DFT results

Formula & Symmetry & Theory & Volume [Å³ per atom] \\
\hline
TiGa$_{15}$Zn$_{8}$O$_{32}$ & R$\bar{3}$m & r2SCANh & 10.3 \\